First-principles data

According to r2SCAN, Sr2PdZnAl6 [R-3] has an absorptive part of the interband relative permittivity at 0.5 eV of 44, an absorptive part of the interband relative permittivity at 0.75 eV of 41, an absorptive part of the interband relative permittivity at 1 eV of 38, an absorptive part of the interband relative permittivity at 1.25 eV of 39, an absorptive part of the interband relative permittivity at 1.5 eV of 34 and an absorptive part of the interband relative permittivity at 2 eV of 25.

At the r2SCAN shifted to the HSE06 gap + spin-orbit coupling level, trigonal CsRb2Bi2Br9 [P-3m1] shows a calculated excess of the optical onset over the energy gap of 0.17 eV, a lowest photon energy with direct absorption coefficient α_dir ≥ 10 μm⁻¹ of 2.61 eV, a coefficient of direct absorption for 589 nm light of 0.00 per μm and an ideal PCE at 0.5 μm absorber thickness (direct transitions only) of 13.4 %.

At the r2SCAN+U+rVV10 level, CsBaFe2Br8 [P1] shows an average electron effective mass of 42.00 m₀.

At the r2SCAN+rVV10 level, tetragonal Y4SnTe3 [I4/mmm] shows a shear modulus of 37.2 GPa, a Young's modulus E of 93.8 GPa, a Poisson's ratio σ of 0.26, a D_calc of 6.08 g/cm^3, a bulk modulus of elasticity of 64.8 GPa and an A^U of 1.8.

According to r2SCAN+rVV10, orthorhombic Ag8SiTe6 [Pmn21] has an energy separation ΔE to the next valence band of 0.00 eV.

At the HSE06 level, trigonal ordered Rb0.5Na0.5HgSb [P-3m1] shows a calculated bandgap energy of 0.00 eV.

According to r2SCAN, cubic Ti2ZnGa [Fm-3m] has an intensity reflection coefficient at 450 nm of 45 %, an intensity reflection coefficient at 550 nm of 51 %, an intensity reflection coefficient at 633 nm of 57 % and an intensity reflection coefficient at 650 nm of 58 %.

At the r2SCAN level, CsLa(SO4)2 [P21/c] shows an EFG tensor eigenvalue Vzz for Cs of -4.11 ×10²¹ V/m², an asymmetry parameter of the electric field gradient at Cs of 0.84, a magnitude of the Cs quadrupole coupling constant of 0.341 MHz, a frequency of the uppermost Cs NQR line of 0.067 MHz, an EFG tensor eigenvalue Vzz for La of -6.18 ×10²¹ V/m² and an asymmetry parameter of the electric field gradient at La of 0.65.